Simulation summary

Compound, Symmetry, Case, Method, Remark, Result
Ru₂Al₃, I4/mmm, "calcium impurity atoms dissolved, chemical potentials bounded by the elemental phases or spontaneous vacancy formation, competing compounds not considered", RPBE on r2SCAN geometries, the same calculation in r2SCAN missed its lab check; this route is in doubt, "equilibrium activation energy for diffusion by the Al vacancy mechanism, relative to its most stable site (Ru-rich limit) 2.74 eV; activation energy for Al-vacancy-mediated diffusion at equilibrium under Al-rich conditions, referenced to the most stable site 4.94 eV"
NbAl₃, I4/mmm, "calcium impurity atoms dissolved, chemical potentials bounded by the elemental phases or spontaneous vacancy formation, competing compounds not considered", optB86b-vdW on r2SCAN geometries, the same calculation in r2SCAN missed its lab check, "equilibrium activation energy for diffusion by the Al vacancy mechanism, relative to its most stable site (Nb-rich limit) 2.91 eV; activation energy for Al-vacancy-mediated diffusion at equilibrium under Al-rich conditions, referenced to the most stable site 5.16 eV"
RhAl, Pm3̄m, "potassium impurity atoms dissolved, chemical potentials bounded by the elemental phases or spontaneous vacancy formation, competing compounds not considered", DFT-r2SCAN, this method missed its lab check; this route is in doubt, "equilibrium activation energy for diffusion by the Al vacancy mechanism, relative to its most stable site (Rh-rich limit) 2.03 eV; activation energy for Al-vacancy-mediated diffusion at equilibrium under Al-rich conditions, referenced to the most stable site 3.84 eV"
PtAl₂, Fm3̄m, "cadmium impurity atoms dissolved, chemical potentials bounded by the elemental phases or spontaneous vacancy formation, competing compounds not considered", PBEsol on r2SCAN geometries, the same calculation in r2SCAN missed its lab check, "equilibrium activation energy for diffusion by the Al vacancy mechanism, relative to its most stable site (Pt-rich limit) 2.00 eV; activation energy for Al-vacancy-mediated diffusion at equilibrium under Al-rich conditions, referenced to the most stable site 4.09 eV"